Computed values

| Crystal | Symmetry | Theory | Remark | ΔH_f [eV/atom] |
|---|---|---|---|---|
| HgMgSi2Sb4 | I-4 | PET-MAD-S 1.6 (machine-learned potential) | - | 0.01 |
| potassium diiodoaurate (KAuI2) | P63/mmc | AM05 | - | -0.79 |
| TlSbCl6 | C2/m | DFT-LDA | doubtful: it includes the strain energy of another functional's geometry | -0.92 |
| RuAuCaSi2 | I-4m2 | RPA@r²SCAN | - | -0.46 |
| FeBa2O3 | Immm | r2SCAN meta-GGA | doubtful | -2.36 |
| Cs2GeCl2I2 | I4/mmm | DFT (PBEsol) | - | -1.41 |
| BaTa2O6 | P-31m | DFT-LDA | doubtful: it includes the strain energy of another functional's geometry | -3.35 |
| Ge2STe3 | Cm | r²SCAN+D3(BJ) | - | -0.08 |
| Pb2BaTe3 | P-3m1 | HSE06 hybrid DFT | - | -0.97 |
| HgZn3Ca4As4 | P1 | DFT-LDA | doubtful: it includes the strain energy of another functional's geometry | -0.78 |
| SbAl3As4 | P3m1 | rev-vdW-DF2 | - | -0.22 |
| Si2C3 | C2/m | vdW-DF3-opt2 | doubtful: it includes the strain energy of another functional's geometry | 0.58 |